Calculated properties

r2SCAN predicts that Al1 Cd1 In1 O4 (space group R3m) ((11-20) biaxial strain, ε = +1.6%) (remark: doubtful) has a mh* (harmonic average over directions) of 2.620 m_e.
PBE predicts that Al1 Ga2 In1 O6 (space group R3) (+1% equibiaxial strain in (0001), other strain components zero) (remark: doubtful) has a mh* (harmonic average over directions) of 1.764 m_e.
PBEsol gives Zn2SO (space group Cm) (+1.5% shear strain between [001] and [100]) a mh* (harmonic average over directions) of 0.428 m_e, an elastic strain energy of 0.338 meV atom⁻¹ and a tangential stress of 0.474 GPa.
PBEsol predicts that Hf1 O6 Sn1 Zn2 (space group P2_1/c) has a mh* (harmonic average over directions) of 1.417 m_e.
r2SCAN+rVV10 gives As1 I2 Pb1 Sc1 (space group P-6m2) (remark: doubtful) a mh* (harmonic average over directions) of 1.321 m_e.
PBE+D3(BJ) predicts that S1 Se2 Zn3 (space group P3m1) (+1% axial strain in the [1-100] direction) has a mh* (harmonic average over directions) of 0.276 m_e.
LDA gives As1 Ga4 P2 Sb1 (space group Cm) (remark: doubtful: the gap is so narrow that the bands may be inverted) a mh* (harmonic average over directions) of 0.106 m_e.
optB88-vdW predicts that NaLaTi2O6 (space group I-42m) (remark: doubtful) has a mh* (harmonic average over directions) of 1.993 m_e.
PBE predicts that Cd1 Mg3 Se6 Zn2 (space group P3m1) (in the Mg3CdZn2S6 lattice) has a mh* (harmonic average over directions) of 0.463 m_e.
PBEsol gives ZrSi5C4Ge2 (space group R3) a mh* (harmonic average over directions) of 0.446 m_e.
mBJ gives O9 Sn1 Sr3 Ti2 (space group P-3m1) a mh* (harmonic average over directions) of 1.371 m_e.
PBE predicts that H4 Li2 Ni1 (space group I4/mmm) (in the Li2PdH4 lattice) has a mh* (harmonic average over directions) of 2.806 m_e, a VRH shear modulus G of 10.99 GPa, an E_Hill of 27.14 GPa, a stiffness matrix element C11 of 58.83 GPa and a stiffness matrix element C12 of 2.08 GPa.